When a C atom (in a molecule with no bond to the surface; bonded to H, C and N; 0.6 Å below the adsorbate-free surface's top heavy atom) of intact adsorbed imidazole on a-SiO2 (4.1 Si-CH3/nm²) (adsorbed at a surface density of 0.69 × 10¹⁴ per cm²) is calculated with r²SCAN ΔSCF on r²SCAN+rVV10 geometries (remark: its lab check passed, but had no case like this; one small patch, and a learned potential made the glass), the C 1s binding energy (referenced to the vacuum level of the adsorbate-free surface, calibrated to one measured line) is 289.56 eV.